First-principles data

Calculations on NiCuAl [P3m1, no. 156] with EAM (force field) (remark: doubtful: it relaxed to a cell whose proportions differ from the given one's by over 8%) yield an average volume per atom of 13 A^3/atom.

Calculations on Te₄Se₅ [P1, no. 1] (P1 chemical order, 89% hetero-pairs) with DFT-PBE yield a calculated energy band gap of 0.2 eV.

With HSEsol, we obtain for a 2D slab of WTe₂ a calculated energy band gap of 1.7 eV.

Calculations on TiMoS₄ [P6̄m2, no. 187] (+1.5% [11̄00] uniaxial strain) with PBE+D3(BJ) yield an average volume per atom of 18 A^3/atom.

Calculations on CsCl-type MgAg (-1.5% [110] uniaxial strain) with PET-OMAD-S (machine-learned potential) yield a lowest zone-center optical phonon frequency (negative if imaginary) of 206.6 cm-1.

Calculations on Au₂Ga₅ [I4/mmm, no. 139] (under an applied pressure of 8 GPa) with DFT (LDA) yield a DOS near E_F (about ±0.2 eV) of 0.345 states/eV per atom.

With LAK, we obtain for Hf3ZrN4 [Cmmm] a DOS near E_F (about ±0.2 eV) of 0.311 states/eV per atom.

In the lab, NiPt (disordered, Fm-3m) shows a saturation moment per atom of 0.25 μB (disordered, vibrating sample magnetometer). With DFT-PBEsol, we obtain for NiPt [P-6m2] a magnetic moment per atom of 0.5 Bohr magnetons per atom.

With DFT-PBE, we obtain for Ti2NBr [P-6m2] a heat of formation of -0.8 eV per atom.

Calculations on zinc-blende SnC with rSCAN yield an average volume per atom of 16 A^3/atom.

With PET-OMat-S (machine-learned potential), we obtain for MnZnSe₂ [C2/m, no. 12] a heat of formation of -0.4 eV per atom.

Calculations on FePdAgIn [F4̄3m, no. 216] with DFT-PBEsol yield an average volume per atom of 16 A^3/atom.